Calculated properties

Q: What does a mean-field microkinetic model on optB88-vdW//rev-vdW-DF2 (worse than guessing on published processes) give for thermal atomic layer deposition of Ru on Ru(101̄1) from Ru(Me-amd)2(CO)₂ and HCOOH, with the metal precursor dosed first (doses: 10 Pa for 2 s then 100 Pa for 10 s, with 5 s purges, Me-amd: N,N'-dimethylacetamidinate) (remark: this model missed its lab check; the precursor already loosens a ligand as it lands; the model has no sink for the precursor's carbon, so any that stays limits growth; no sign that the precursor is stable)?
A: The upper bound of the ALD temperature window, 50–400 °C scan is 400 °C.

Q: What does a mean-field microkinetic model on r²SCAN+rVV10//rev-vdW-DF2 (worse than guessing on published processes) give for thermal ALD of Ir on Ir(211) from Ir(MeCp)(chd), then O3, then H2 (doses: 10 Pa for 2 s then 100 Pa for 10 s then 100 Pa for 10 s, with 5 s purges, chd: 1,3-cyclohexadiene) (remark: this model missed its lab check; every site acts as a step edge in the model; the precursor already loosens a ligand as it lands; the model has no sink for the precursor's carbon, so any that stays limits growth; no sign that the precursor is stable; the window has gaps)?
A: The upper bound of the ALD temperature window, 50–400 °C scan is 400 °C.

Task: estimate the result of a mean-field microkinetic model on rev-vdW-DF2 (worse than guessing on published processes) for Pt(CH₃)₂(cod)/O₂/NH₃ thermal ALD of Pt on Pt(111) (doses: 10 Pa for 2 s then 100 Pa for 10 s then 100 Pa for 10 s, with 5 s purges, cod: 1,5-cyclooctadiene) (remark: this model missed its lab check; the precursor already loosens a ligand as it lands; the model has no sink for the precursor's carbon, so any that stays limits growth; no sign that the precursor is stable; rests on which adsorbates are assumed to crowd each other; the precursor may go on decomposing, so the real window may end far lower; the film may be impure).
Answer: upper bound of the ALD temperature window, 50–400 °C scan 400 °C

Task: estimate the result of a mean-field microkinetic model on optB88-vdW//rev-vdW-DF2 (worse than guessing on published processes) for thermal ALD of tungsten on W(110) with W(CO)₆ as the precursor, followed by O₂ and then NH₃ (doses: 10 Pa for 2 s then 100 Pa for 10 s then 100 Pa for 10 s, with 5 s purges) (remark: this model missed its lab check; the model has no sink for the precursor's carbon, so any that stays limits growth; no sign that the precursor is stable; saturation is unsure, as dense layers rebuild the surface).
Answer: upper bound of the ALD temperature window, 50–400 °C scan 325 °C

Q: What does a mean-field microkinetic model on r²SCAN+rVV10//rev-vdW-DF2 (worse than guessing on published processes) give for thermal ALD of Ni on Ni(111) using nickelocene followed by H₂ (doses: 10 Pa for 2 s then 100 Pa for 10 s, with 5 s purges) (remark: this model missed its lab check; the model has no sink for the precursor's carbon, so any that stays limits growth; no sign that the precursor is stable; the window has gaps)?
A: The upper bound of the ALD temperature window, 50–400 °C scan is 400 °C.